Calculated properties

hybrid DFT (HSE06) gives Nb<sub>5</sub>Ta<sub>4</sub> (P-3m1) an incompressibility of 192 GPa. EAM (force field) predicts that CoCuFe<sub>3</sub>Pd (P3m1) has an incompressibility of 166 GPa. rigid-ion Morse (force field) gives GeO<sub>8</sub>SnSr<sub>4</sub> (Cmmm) an incompressibility of 121 GPa. DFT (PBEsol) gives Al<sub>2</sub>Ga<sub>4</sub>PSb<sub>5</sub> (P3m1) an incompressibility of 56 GPa. MACE-MPA-0 (machine-learned potential) gives Co3Pt4Cu (P4/mmm) an incompressibility of 221 GPa. DFT (r2SCAN) predicts that Co<sub>2</sub>Ni<sub>9</sub>Pt (P4/mmm) (pressurized to 4 GPa) has an incompressibility of 236 GPa. MACE-MPA-0 (machine-learned potential) gives Bi<sub>2</sub>FeMnO<sub>6</sub> (R-3) an incompressibility of 105 GPa. DFT (r2SCAN) gives B<sub>3</sub>Ga<sub>4</sub>N<sub>7</sub> (R3m) an incompressibility of 240 GPa.